| compound | case | functional | remark | mean out-of-plane polar cation-anion offset in the bulk [Å] |
|---|---|---|---|---|
| shorted FeCAP made of (001)-oriented Pca21 Hf₀.₅Zr₀.₅O₂ and W(110) electrodes | 8 cation layers thick, ordered cation sublattice, bcc W matched to the film's in-plane cell, single-domain model with abrupt interfaces, polarization taken relative to cubic fluorite, Pt-substituted first electrode plane at the top interface, polarization pointing toward that interface | r²SCAN+rVV10 | not checked against measurements | 0.29 |
| a shorted capacitor of polar (Pca21) Hf0.5Zr0.5O2 (001) between Ta-ended TaN(111) electrodes | 8 cation planes thick, ordered alloy, rock-salt TaN strained to fit the film, abrupt single-domain model, polarization counted from cubic fluorite, with 1/2 O added for each outermost cation at its top interface, polarized away from the top interface | r²SCAN+rVV10 | not checked against measurements | 0.29 |
| shorted thin-film capacitor of wurtzite-structured ZnO(0001) with Hf-terminated HfN(111) as top and bottom electrodes | 8 cation layers thick, rock-salt HfN strained to match the film, single domain | r²SCAN+rVV10 | not checked against measurements | 0.63 |
| a shorted capacitor of tetragonal (P4mm) KNbO3 (001) between SrO-ended SrNbO3(001) electrodes | 17 cation planes thick, ending in NbO2, cubic perovskite SrNbO3 strained to fit the film, started as one domain, polarity named as it started | r²SCAN+rVV10 | not checked against measurements | 0.14 |
| shorted capacitor of polar (Pca21) Hf0.5Zr0.5O2 (001) on Ti-ended TiN(111) and under Al(111) | 8 cation planes thick, ordered alloy, rock-salt TiN and fcc Al strained to fit the film, abrupt single-domain model, polarization counted from cubic fluorite, polarized away from the top interface | r²SCAN+rVV10 | not checked against measurements; the film became distorted at an interface | 0.29 |
| V(001)/P4mm-PbZr₀.₅Ti₀.₅O₃(001)/V(001) junction in short circuit | 16 cation planes thick, ending in (Zr,Ti)O2 below and PbO above, ordered alloy, bcc V strained to fit the film, single domain, polarized away from the top interface | r²SCAN+rVV10 | not checked against measurements | 0.42 |